Computed values

compound; space group; system; method; remark; result
cubic tantalum carbide; Fm-3m; vacancy-assisted aluminum migration, substituting for C, as a complex with a vacant C site; PBEsol on r²SCAN geometries; not checked against measurements; E_b(solute–vacancy), with E_b > 0 for attraction 0.10 eV
H-terminated Si0.5Ge0.5(100)-(2×1) with one H per dimer atom; -; "etch step (*Si)SiF3 + HF(g) → *SiH + SiF4(g) (HF breaking the last Si-Si back bond; once the site has reacted with 2 HF), before its 2.33 Å bond breaks, the reacting Si has bonded neighbors F at 1.58, 1.59, 1.59 Å and Si at 2.33 Å, simulation cell area 1.22 nm²"; RPBE//r²SCAN+rVV10; "not checked against measurements; one random arrangement of the alloy"; reactant adsorption energy (negative if bound) -0.01 eV
*HCOO → *HCO + *O over Mo(110); -; -; harmonic transition-state theory on rev-vdW-DF2; this method missed its lab check on barriers; "log10 k_fwd (s⁻¹) at 200 °C 11.0; log10 k_fwd (s⁻¹) at 300 °C 11.4; log10 k_fwd (s⁻¹) at 400 °C 11.7; log10 of the reverse reaction rate per site in s⁻¹ at unit coverages and 300 °C -2.3"
AsF2 + Br channel of gas-phase AsF2Br dissociation; -; -; PBE0-D3(BJ)//ωB97X-D3(BJ); not checked against measurements; bond dissociation energy at 0 K 2.89 eV